Calculations on Rb2SiS3 (C2/m) with HSE06 yield an a-axis length of 13.49 Å, a length of lattice vector b of 6.926 Å, a c lattice constant of 9.740 Å and a β angle of the conventional unit cell of 125.8 °.
With PET-OMat-S (machine-learned potential), we obtain for FePtPdNi (R3m) a bulk modulus B_0 of 162 GPa.
Calculations on Pb substituting for Si in La2PdSi3 (P6/mmm) (1 in 12) with PBEsol yield a substitution energy E_sub of 1.53 eV.
With PBEsol, we obtain for a neutral tin monovacancy (5-fold site) in Sn3ZnPt4Ca2 (P-4m2) (simulation box of 30 atoms) a D(E) averaged from about 0.4 eV below to about 0.4 eV above E_F of 0.506 states/eV per atom.
With DD-RSH-CAM, we obtain for a neutral Ga vacancy (3-fold site) in Ga2Al4N3P3 (Cm) (24-atom cell) a computed HOMO-LUMO gap of 0.000 eV and a largest single-site spin moment (m_max) of 0.410 μ_B.
Calculations on Ni2ZrSi2 (I4/mmm) with r2SCAN yield a D(E) averaged from about 0.4 eV below to about 0.4 eV above E_F of 0.575 states/eV per atom.
With HISS, we obtain for Pb5HgTe6 (C2/m) (remark: doubtful: the gap is so narrow that the bands may be crossed or inverted) a computed band gap E_g of 0.14 eV.
Calculations on Nb substituting for Ta (site 2 of 3) in TiTa3Mo4 (P4/mmm) (1 in 12) with BEEF-vdW yield a substitution energy E_sub of 0.09 eV.
Calculations on a silver dopant on a magnesium site in Mg4As3 (I-43d) (substitution level 1/16) with r2SCAN yield an average nearest-neighbor distance at the 9-coordinate dopant site of 3.014 Å and a relative change in volume per atom of 3.311 %.
With r2SCAN, we obtain for neutral palladium on the aluminum site in Al2Pd7Sr3 (C2/m) (simulation box of 36 atoms) a D(E) averaged from about 0.4 eV below to about 0.4 eV above E_F of 0.357 states/eV per atom.
Calculations on a gallium dopant on a silicon site in ZnBaSi (P6_3/mmc) (25% Ga doping) with r2SCAN yield a D(E) averaged from about 0.4 eV below to about 0.4 eV above E_F of 0.430 states/eV per atom.
Calculations on 3R-tungsten disulphide with rev-vdW-DF2 yield a VRH shear modulus G of 42.36 GPa, a modulus of elasticity (Hill average) of 102.7 GPa, an elastic stiffness constant C11 of 244.6 GPa, an elastic stiffness constant C12 of 54.71 GPa, an elastic stiffness constant C13 of 13.92 GPa and an elastic stiffness constant C33 of 47.38 GPa. Experimentally, WS2 (P63/mmc) has a Young's modulus of 302.4 GPa (monolayer).
Calculations on MoYRa2O6(110) surface (Fm-3m) (6.0 Å slab) with HISS (remark: doubtful: it includes the strain energy of another functional's geometry) yield a surface formation energy of 1.17 J/m^2.
With SevenNet-0 (machine-learned potential), we obtain for ScLuLa2O6 (P-6m2) an elastic stiffness constant C44 of 65.87 GPa, a Poisson's ratio (Hill) of 0.324, a polycrystalline longitudinal elastic wave velocity v_l of 5.843 km/s, a speed of sound (shear waves, polycrystal) of 2.984 km/s and a Θ_D (elastic) of 396.6 K.
With LDA, we obtain for Al4Si2SeS (I-4) a CBM effective mass of 0.38 m_e.
Calculations on an yttrium dopant on a zirconium site in Zr2Be17 (R-3m) (substitution level 1/4) with HSE06 yield a D(E) averaged from about 0.4 eV below to about 0.4 eV above E_F of 0.138 states/eV per atom.
Calculations on Co3MoW2(110) surface (Pmm2) (6.4 Å slab) with AM05 yield a workfunction of 4.52 eV.
With r2SCAN, we obtain for a substitutional titanium impurity in lithium metal (Immm) (substitution level 1/48) a D(E) averaged from about 0.4 eV below to about 0.4 eV above E_F of 0.448 states/eV per atom, a spin polarization near the Fermi level of 5.50 %, a total spin moment m_s of the cell of 3.239 μ_B and a largest single-site spin moment (m_max) of 2.244 μ_B.
With HISS, we obtain for alpha-cristobalite germania(101) surface (12.3 Å slab) an IP of 10.44 eV.
With PBEsol, we obtain for ordered In0.5Ga1.5S3 (P1) a directionally averaged hole effective mass (harmonic mean) of 0.756 m_e and a median energy of optical transitions of 5.550 eV.
With r2SCAN, we obtain for a (001) surface slab of Pb3S2Br2 (~8 Å thick, indexed on the ordered crystal's axes, outermost Br replaced by Cl) a computed band gap E_g of 2.18 eV.
With HSEsol, we obtain for a two-dimensional structure of Ge2O3 an electron affinity of 1.71 eV.
With HSE06, we obtain for BaZrAs2O8 (C2/m) a computed widest DOS gap near the Fermi level E_F of 5.810 eV and a computed HOMO-LUMO gap of 5.810 eV.
With r2SCAN, we obtain for the (100) surface of WMoC (Pca21) (12.1 Å film) an average nearest-neighbor distance of 2.081 Å, a separation of the film's two opposite outermost atomic planes of 10.74 Å and a minimum nearest-neighbour distance of 2.024 Å.
With PBEsol, we obtain for a (001) surface slab of Ru6V5Mg (film thickness ~13 Å, {110}-oriented with respect to the parent cubic axes, Os in place of the outermost Ru) a D(E) averaged from about 0.2 eV below to about 0.2 eV above E_F of 0.823 states/eV per atom.
Calculations on a neutral B vacancy (next to 1 As and 3 P) in B4P3As (Amm2) (32-atom cell) with LDA (remark: doubtful) yield a total spin moment m_s of the cell of 0.000 μ_B and a largest single-site spin moment (m_max) of 0.000 μ_B.
With r2SCAN, we obtain for an antimony dopant on a silicon site (site 2 of 2) in HfSiC2 (P6_3mc) (substitution level 1/12) a substitution energy E_sub of 1.89 eV.
With r2SCAN, we obtain for a neutral hydrogen monovacancy (site 2 of 2) in NiSr2H5 (I4mm) (simulation box of 32 atoms) a mean outward relaxation of the nearest neighbours around the defect of 0.108 Å and a maximum change in position of a host atom of 0.193 Å.
With B3PW91, we obtain for c-zirconium(IV) nitride (I-43d) a computed widest DOS gap near the Fermi level E_F of 1.971 eV and a computed HOMO-LUMO gap of 1.971 eV. In experiments on Zr3N4 (I-43d), the band gap is 1.6 eV (cubic Th3P4 type, direct; spectroscopy combined with theory, soft X-ray spectroscopy).
Calculations on Cr5Al (P4/mmm) with r2SCAN (remark: doubtful) yield a net magnetization of 0.49 μB/atom.
With rMS-RPBEl, we obtain for GaCuPdCa(11-20) surface (R3m) (17.1 Å slab) a D(E) averaged from about 0.2 eV below to about 0.2 eV above E_F of 0.469 states/eV per atom.
With PBEsol, we obtain for a neutral radium monovacancy in OsLaRa2O6 (Fm-3m) (simulation box of 30 atoms) (remark: not the ground state; doubtful: the cell isn't fully relaxed) a D(E) averaged from about 0.4 eV below to about 0.4 eV above E_F of 0.406 states/eV per atom, a spin polarization near the Fermi level of 49.15 %, a total spin moment m_s of the cell of 6.448 μ_B and a largest single-site spin moment (m_max) of 1.134 μ_B.